DFT results

Compound & Symmetry & Case & Functional & Remark & Surface energy [J/m²] \\
\hline
Nb2Te & C2/m & (110) surface, 10.2 Å film & HSE06 hybrid DFT & doubtful: it includes the strain energy of another functional's geometry & 1.37 \\
monoclinic Ag$_{2}$Pd$_{6}$Pt & C2/m & (100) surface, 8.3 Å thick film & PET-MAD-S 1.6 (machine-learned potential) & - & 1.58 \\
TaSiC2 & Cm & (010) surface, 4.9 Å film & r2SCAN meta-GGA & - & 2.01 \\
monoclinic Al$_{3}$InAsSb$_{3}$ & Cm & (010) surface, 4.3 Å thick film & HSE06 hybrid DFT & - & 0.45 \\
tetragonal GaInYLa & P4mm & (110) surface, 7.8 Å thick film & optPBE-vdW & doubtful: it includes the strain energy of another functional's geometry & 0.97 \\
rhombohedral In$_{4}$AuSb & R$\bar{3}$m & (11$\bar{2}$0) surface, 4.6 Å thick film & DFT (PBEsol) & - & 0.52 \\
UHg2 & P6/mmm & (11-20) surface, 12.7 Å film & r2SCAN meta-GGA & doubtful: it includes the strain energy of another functional's geometry & 0.90 \\
tetragonal Fe$_{2}$BaSe$_{4}$ & I4/m & (100) surface, 11.5 Å thick film & SevenNet-l3i5 (machine-learned potential) & - & 0.07 \\
orthorhombic Cu$_{4}$Ti & Pnma & (100) surface, 6.7 Å thick film & DFT (PBEsol) & - & 2.01 \\
tetragonal Al$_{3}$IrFe$_{2}$ & P4/mmm & (110) surface, 4.1 Å thick film & DFT (PBEsol) & - & 2.14 \\
hexagonal Cu$_{4}$Ti$_{3}$Si$_{2}$ & P$\bar{6}$2m & (10$\bar{1}$0) surface, 10.5 Å thick film & r2SCAN meta-GGA & - & 2.34 \\
hexagonal In$_{3}$AgRh$_{2}$La$_{3}$ & P$\bar{6}$2m & (10$\bar{1}$0) surface, 13.1 Å thick film & r2SCAN meta-GGA & - & 1.02 \\